| Crystal | Symmetry | Case | Functional | Result | experimental value |
|---|---|---|---|---|---|
| Al2O3 | R-3 | -3% biaxial strain in the (0001) plane | GW (G0W0@PBE) | calculated band-gap energy 8.96 eV | unstrained Al2O3 (phase not stated): band gap 8.86 eV (perpendicular) |
| L12 Ag3In | Pm-3m | - | SevenNet-l3i5 (machine-learned potential) | bulk elastic modulus 78 GPa | - |
| Mg4SeTe3 | P3m1 | +1% biaxial strain in the (0001) plane | GW (G0W0@PBE) | calculated lowest direct bandgap 3.163 eV | - |
| Mn2ReCSn | P4/mmm | +1% biaxial strain in the (001) plane | PW91 | mean density of states in a window of roughly ±0.2 eV centred on EF 0.739 states/eV per atom; spin polarisation near the Fermi level -7.61 %; maximum atom-resolved spin moment 1.591 μB | - |